## amorphous phase of In-Ga-Zn-O with 3:1:2 cation stoichiometry, O atom (neighbours Zn at 1.87 Å (which has 4 O), Ga at 1.97 Å (5 O), In at 2.13 Å (6 O), In at 2.34 Å (7 O)), pristine structure from quench run 6, 1 eV line broadening, absolute energy scale set by the measured peak of ZnO
r²SCAN with a full core hole results
remark: such values missed their lab check; a learned potential made the glass
O K-edge XANES onset energy at σ = 0.25 Mb: 532.28 eV
E$_{centroid}$ (O K-edge XAS, 528–548 eV): 539.05 eV
photon energy of the 1st of 2 absorption maxima at the oxygen K edge: 534.2 eV
O K-edge XAS peak position (peak 2 of 2): 544.0 eV